{"compound": "SiO2(101) (α-cristobalite, OSiMe3: 2.4 nm⁻², OH: 2.4 nm⁻²)", "system": "C atom (in C4H8O; bonded to 3 H and C) of reacted butanal (turned into C5H11O (with CH3 from the slab, on Si)), surface concentration Γ = 0.61 nm⁻²", "method": "r²SCAN ΔSCF on r²SCAN+rVV10 geometries", "remark": "not checked against measurements; one of several forms of this termination; other products may be lower", "core-level C 1s binding-energy shift (relative to C bonded to 3 H and C in gaseous butanal) [eV]": -0.94, "initial-state part of the C 1s shift (relative to C bonded to 3 H and C in gaseous butanal) [eV]": -0.36, "final-state (screening) part of the C 1s shift (relative to C bonded to 3 H and C in gaseous butanal) [eV]": -0.58}